compound; symmetry; case; method; remark; isotropic hyperfine parameter a for ²⁷Al [MHz]; axial part b of the aluminum-27 hyperfine interaction (A∥ = A_iso + 2b) [MHz]
wurtzite AlN; P63mc; Sb on N's site, charge -1, spin 1/2, about Cs symmetry, nucleus: Al with 4 N at 1.86 to 1.93 Å and 1 Al at 2.63 Å, 2.63 Å from the atom with the most spin, mean of 2 alike; PBEsol on HSE06 geometries; the isotropic part lacks core polarization; 17.7; 6.89